Computed values

crystal; space group; observed; theory; result
β-trisilicon tetranitride; P6_3/m, #176; -; r2SCAN meta-GGA; "temperature coefficient of the conduction band edge at 300 K (fixed lattice) -0.16 meV/K; CBM ZPR (fixed lattice) -201 meV; conduction band edge shift at 300 K (fixed lattice) -222 meV"
rock-salt cadmium(II) selenide; -; bulk modulus = 74 GPa (6-coordinate, high-pressure phase); r2SCAN meta-GGA; "dν/dP of the highest-wavenumber mode 6.9 cm-1/GPa; Grueneisen coefficient of the highest-lying vibrational mode 5.30; lowest mode gamma of vibrations at 50 cm-1 or higher 5.3; bulk modulus 70 GPa"